Simulation summary

crystal, space group, method, result
YPaS4, "C2/m, No. 12", r2SCAN+rVV10 shifted to the HSE06 gap, refractive index at 589 nm for light polarized almost perpendicular to the bc plane 2.31; refractive index nb at 589 nm 2.69; refractive index at 6° from [001] at a wavelength of 589 nm 2.73
TiCoIr6, "P4/mmm, No. 123", DFT (r2SCAN), slope of ln(magnetic moment) vs. ln(volume) 0.57; inverse volume compressibility 318 GPa
CaMnO2, "P4/mmm, No. 123", r2SCAN+U, basal-plane hole effective mass 3.0 m_e; hole effective mass along the c axis 4.0 m_e
Gd2AgHg, Fm-3m, DFT (r2SCAN), Gd–Ag nearest-neighbor distance 3.20 angstrom; Gd–Hg nearest-neighbor distance 3.20 angstrom
GdHS, "P63/mmc, No. 194", r2SCAN shifted to the HSE06 gap, lowest photon energy with direct absorption coefficient α_dir ≥ 1 μm⁻¹ 3.27 eV; calculated absorption onset relative to the band gap 0.41 eV; lowest photon energy with direct absorption coefficient α_dir ≥ 10 μm⁻¹ 3.78 eV; α_direct at λ = 589 nm 0.00 per μm; maximum theoretical PV efficiency for a 0.5-micrometer-thick absorber (direct absorption only) 2.1 %
CaBe2Ge2-type LaPt2Ge2, -, DFT (r2SCAN), calculated density 11.5 g cm⁻³
Sc2Mg3Cu2, "Cmmm, No. 65", DFT (r2SCAN), mean net atomic charge of Sc from Bader analysis 1.42 e; mean net atomic charge of Mg from Bader analysis 0.20 e; mean net atomic charge of Cu from Bader analysis -1.73 e
KNaCuBr4, P-1, r2SCAN+rVV10, hole effective mass along a direction 9° from [01−1] 5.7 m_e; hole effective mass along a direction 10° from [011] 12 m_e; mh at 9° to [100] 26 m_e